Within HSE06, an As_O center in inverse spinel Zn2SnO4 (space group P4122) (site 8d, coordination Zn ×3, Sn ×1, d_avg = 2.04 Å) is found to have a nearest-neighbor As-O distance (charge state +2) of 1.88 Å, an As displacement from the ideal lattice site, charge state +2 of 0.71 Å, a nearest-neighbor As-O distance (charge state +1) of 1.96 Å, an As displacement from the ideal lattice site, charge state +1 of 0.65 Å, a nearest-neighbor As-Zn distance (charge state 0) of 2.31 Å and an As displacement from the ideal lattice site, charge state 0 of 0.39 Å.